DFT results

CuCl₂, isolated sheet, -3% uniaxial strain in its plane, at right angles to a shortest lattice vector by PBE (remark: doubtful) => E_vac − E_VBM 6.61 eV
Mo₃WS₈, isolated sheet, +1.6% biaxial strain in its plane by PBEsol => E_vac − E_VBM 5.68 eV
ScSbSe₂Te, isolated sheet, +1% biaxial strain in its plane by PBE (remark: doubtful) => E_vac − E_VBM 6.06 eV
GeBiSbTe₄, isolated sheet by PBEsol (remark: doubtful) => E_vac − E_VBM 4.66 eV
CoBr₂, isolated sheet by HSE06 => E_vac − E_VBM 7.06 eV
HfS₂, isolated sheet, +1.5% uniaxial strain in its plane, at right angles to a shortest lattice vector by PBEsol => E_vac − E_VBM 6.30 eV
PbSb₂Se₂Te₂, isolated sheet by LDA (remark: doubtful) => E_vac − E_VBM 5.55 eV
PbI₂, isolated sheet, -1% biaxial strain in its plane by TPSS => E_vac − E_VBM 6.48 eV
MoTeSe, isolated sheet by HSE06 (remark: doubtful) => E_vac − E_VBM 5.19 eV
As₂S₃, isolated sheet, on the lattice of As2Se3 by PBE => E_vac − E_VBM 5.74 eV
SnPbSeTe, isolated sheet by rev-vdW-DF2 (remark: doubtful) => E_vac − E_VBM 3.93 eV
MoTe2, sheet, +2.4% biaxial strain in its plane by PBE => E_vac − E_VBM 5.00 eV
W₂SeTe₃, isolated sheet, +3% uniaxial strain in its plane, at right angles to a shortest lattice vector, other dimensions held by PBE (remark: doubtful) => E_vac − E_VBM 4.69 eV
Sn2SSe, sheet, -1.2% uniaxial strain along a shortest lattice vector by HSE06@PBE => E_vac − E_VBM 4.46 eV
HfTiS6, sheet, -1% biaxial strain in its plane by PBEsol (remark: doubtful) => E_vac − E_VBM 5.63 eV
In₂SeS, isolated sheet, +1.5% biaxial strain in its plane by RPBE (remark: doubtful) => E_vac − E_VBM 6.03 eV